DFT results

* TiZrSr$_2$O$_6$ (I4/m, No. 87), under 4 GPa pressure: PET-OMAD-S (machine-learned potential) volume 12.4 Å³ per atom
* PbTlI$_2$Br (P4/mmm, No. 123), under 3 GPa pressure: BLYP volume 45.0 Å³ per atom
* Ga$_4$SnSe$_7$ (Pc, No. 7): r2SCAN (remark: doubtful) hole mass (harmonic mean over directions) 1.678 m_e
* Ga$_4$PBi$_2$Sb (I$\bar{4}$2m, No. 121): PBEsol volume 27.6 Å³ per atom
* AlGaO$_3$ (Cm, No. 8): PBEsol hole mass (harmonic mean over directions) 3.778 m_e
* hexagonal GST124 (R$\bar{3}$m, No. 166): PBEsol (remark: doubtful) density of states within about 0.2 eV of the Fermi level 0.309 states/eV per atom
* NbZrN$_2$ (I4$_1$/amd, No. 141), (001) in-plane biaxial strain of +1%: LDA lattice constant a 4.490 Å, lattice constant c 8.839 Å, density 7.909 g/cm³, mean distance to the nearest neighbour 2.202 Å, shortest distance from Nb to its first shell of neighbours 2.194 Å, longest distance from Nb to its first shell of neighbours 2.245 Å
* InAgRb$_2$Cl$_6$ double perovskite, (001) in-plane biaxial strain of -1%: PET-OMat-S+D3(BJ) (machine-learned potential) volume 27.8 Å³ per atom
* purple plague (AuAl2) (Fm-3m): PBE bulk modulus 105 GPa
* zinc tantalate (C2/m, No. 12): PBE0@PBE calculated band gap 6.50 eV; vs measured: ZnTa2O6 (Pbcn): band gap 4.36 eV
* TlFe$_3$Se$_3$ (P6$_3$/m, No. 176), NSP calculation: LDA density of states within about 0.4 eV of the Fermi level 1.304 states/eV per atom
* Al$_2$AsSb (P3m1, No. 156): r2SCAN (remark: without LO-TO splitting) highest zone-center phonon 374 cm⁻¹
* ZnMgO$_2$ (R$\bar{3}$m, No. 166): r2SCAN+D3(BJ) (remark: doubtful: it includes the strain energy of another functional's geometry) energy relative to the R3m structure -40.18 meV/atom
* α-aluminum hydride, [0001] axis strained uniaxially by +1%: PET-OMAD-S (machine-learned potential) energy relative to the unstrained cell 0.171 meV/atom, uniaxial stress, positive in tension 0.767 GPa
* β-Ag2Te (P21/c), -4.5% biaxial strain in the (010) plane: PBEsol energy relative to the unstrained cell 35.34 meV/atom, mean in-plane stress, positive in tension -5.963 GPa
* cubic lead titanate: r2SCAN+rVV10 shear modulus (Hill average) 106.0 GPa, Young's modulus (Hill average) 269.9 GPa, elastic constant C11 331.6 GPa, elastic constant C12 131.2 GPa, elastic constant C44 110.1 GPa; vs measured: C11 234 GPa (cubic paraelectric, 783 K), C44 62 GPa (cubic paraelectric, 783 K); PbTiO3 (P4mm): Young's modulus 81 GPa (298 K)